Simulation summary

the reaction CH3OH* → CH2OH* + H* on Si-terminated MnP-type RhSi(011) (axes b < a < c) by optB88-vdW//rev-vdW-DF2 (remark: not checked against measurements) → energy change of the surface reaction, each species adsorbed on its own 0.25 eV
gaseous OsH3⁻, triplet, anion of: osmium trihydride by B2GP-PLYP-D3(BJ)//ωB97X-D3(BJ) (remark: a ground state's spin is unsure) → singlet–triplet splitting ΔEST (singlet minus triplet, no ZPE) -0.03 eV, ΔE_elec (quintet − triplet) 0.47 eV
PtPb (space group P6₃/mmc) by RPBE + Boltzmann transport with electron-phonon scattering (remark: the same calculation in r2SCAN missed its lab check on Hall coefficients for a constant mean free path) → ordinary RH (B ∥ a, B → 0, 295 K) -0.810 ×10⁻¹⁰ m³/C, ordinary Hall resistivity per unit field ρH/B at 295 K for weak B along c (negative for electron-like conduction) -1.29 ×10⁻¹⁰ m³/C, orientationally averaged weak-field ordinary Hall coefficient at 295 K -0.968 ×10⁻¹⁰ m³/C, Hall mobility μH limited by electron-phonon scattering (T = 295 K, from orientationally averaged quantities) 4.5 cm²/Vs
amorphous SiO2 with 4.1 OH per nm², reaction O-H* + Mo(cht)(CO)3 → O-Mo(CO)3(cht·H)* (Mo(cht)(CO)3 = tricarbonyl(cycloheptatriene)molybdenum) at a full inhibitor layer of butylphosphonic acid (bound by BuPO3H2 + OH* → PC4H10O3* + H2O; 3.4 per nm²), less one molecule per cell,, 1.45 nm² cell, gas at 10 Pa by transition-state theory on HSE06-D3(BJ)//r²SCAN+rVV10 (remark: not checked against measurements; one patch of a glass that a learned potential made; the product can fall back, so it assumes a further step that takes 1 s; the slab has a lower form; with estimated vibrations) → log10(net TOF / s⁻¹) at 150 °C, without competing reactions -22.7, log10(net TOF / s⁻¹) at 250 °C, without competing reactions -21.1, log10(net TOF / s⁻¹) at 350 °C, without competing reactions -20.0
dissociation of adsorbed SiH₂F into adsorbed SiH₂ and F on W(110) by optB88-vdW//rev-vdW-DF2 (remark: not checked against measurements) → energy change of the surface reaction, each species adsorbed on its own 0.23 eV
the reaction Si3H8* + Cl* → SiH3SiH2SiH2* + HCl* on Co/Si-terminated CoSi(100) by optB88-vdW//rev-vdW-DF2 (remark: not checked against measurements; an adsorbate has partly split) → energy change of the surface reaction, each species adsorbed on its own 0.75 eV
Al/Nb co-doped orthorhombic Pbcn HfO₂ with 12.5% Al and 12.5% Nb on the cation sites, stress-free, Hf₂₄Al₄Nb₄O₆₄ SQS supercell, one configuration by GGA-PBEsol (remark: not checked against measurements) → energy above the polar orthorhombic phase (Pca2_1) -2.6 meV per formula unit
amorphous WN with one added Li atom, relaxed from the largest voids, site-averaged by r²SCAN (remark: a learned potential made the glass) → Bader charge of Li at the saddle point of the lowest-barrier hop 0.85 e, Bader atomic volume of Li at the saddle point of the lowest-barrier jump 2.6 Å³, Li magnetic moment at the saddle point of the easiest hop 0.0 μ_B, shortest interatomic distance to Li at the saddle point of the minimum-barrier jump 1.76 Å
zinc-blende GaP (space group F-43m), interstitial Mo, in the growth that favours it most, with chemical potentials relative to the elements of -0.47 eV for Mo by r²SCAN with HSE06 band edges (remark: a lower state may be missing; not checked against measurements) → ΔEf(q = +2) with the Fermi energy at the VBM 2.70 eV, ΔEf(q = +1) with the Fermi energy at the VBM 3.15 eV, ΔEf(q = 0) with the Fermi energy at the VBM 4.11 eV, ΔEf(q = -2) with the Fermi energy at the VBM 9.22 eV, formation energy with the Fermi level at midgap 4.11 eV
fluorinated beta-Ga₂O₃(010), 11.6 F/nm², ligand transfer F* + GaCl3 → Cl* + GaFCl2, which hands Cl to a top Ga atom (originally bonded to 3 F and 2 O), 1.37 nm² slab cell by rev-vdW-DF2//r²SCAN+rVV10 (remark: not checked against measurements; the ligand ends on another atom; the surface is metastable, as it has a lower form) → energy change of reaction, separated reactants to products after desorption 0.01 eV, E_des of the gaseous product 1.13 eV
thermal ALD of Ru on Ru(0001) from Ru(chd)(CO)3, then O2, then NH3, doses: 10 Pa for 2 s then 100 Pa for 10 s then 100 Pa for 10 s, with 5 s purges, chd: 1,3-cyclohexadiene by a mean-field microkinetic model on r²SCAN+rVV10//rev-vdW-DF2 (worse than guessing on published processes) (remark: this model missed its lab check; the model has no sink for the precursor's carbon, so any that stays limits growth; no sign that the precursor is stable) → upper edge of the ALD window within the scanned range of 50 to 400 °C 125 °C
ZrO₂ (space group P4₂/nmc), tetragonal structure, in tension along [001], other stresses relaxed by r²SCAN → ε_trans (⊥ load, ⊥ [100]) at ε_axial = +1% -0.1 %, ε_trans (⊥ load, ⊥ [100]) at ε_axial = +2.5% -0.2 %
N-decorated O vacancy near the interface of amorphous Al₂O₃ on amorphous InGaZnO₄, z = 2.5 Å into amorphous InGaZnO₄, with z = 0 at interface 2 by r²SCAN (remark: one site in one model; a nearby site is lower; a lower state of another sort isn't counted; a lower structure may be missing; includes a wider rearrangement of the stack; not checked against measurements) → reaction energy of passivation with N₂ as the atomic reservoir, EF at midgap of amorphous InGaZnO₄ (negative if exothermic) 0.80 eV, ΔE of the reaction defect + NH₃ → passivated defect + 3/2 H₂ at EF = midgap of amorphous InGaZnO₄ (ΔE < 0 exothermic) 1.79 eV
stepped 4H-SiC(000-1) surface with bilayer steps, H-terminated except at the reaction site, reaction H(g) + SiH3* → SiH2* + H2(g) (abstraction by a radical) at a surface Si atom at a step's edge, H on an adjacent Si, 2.62 nm² surface cell by RPBE//r²SCAN+rVV10 (remark: r2SCAN+rVV10 missed its lab check on barriers; no saddle was found) → energetic span of the reaction path, desorption included (largest rise from any state to a later one) 0.00 eV
In-Ga-Zn oxide (amorphous, 3:1:2 metal atomic ratio), 13 O atoms (those within 4 Å of the defect) at an O vacancy (charge 0; the missing O was bonded to 2 In, 1 Ga and 1 Zn; nearest metals Ga at 1.5 Å, In at 1.9 Å, Zn at 2.0 Å, In at 2.6 Å and Ga at 3.0 Å) by r²SCAN (remark: not checked against measurements; a learned potential made the glass) → average O 1s XPS binding-energy shift (initial-state approximation, referenced to the same atoms without the defect) 0.07 eV
wurtzite AlN with 33.3% Sc on the cation sublattice, film orientation (0001), -2% biaxial strain, single quasi-random Al₃₂Sc₁₆N₄₈ supercell, mono-domain by GGA-PBEsol (remark: not checked against measurements) → piezoelectric stress constant e33 1.90 C/m², piezoelectric stress constant e31 -0.79 C/m², piezoelectric stress constant e15 -0.39 C/m², e31,f -1.86 C/m²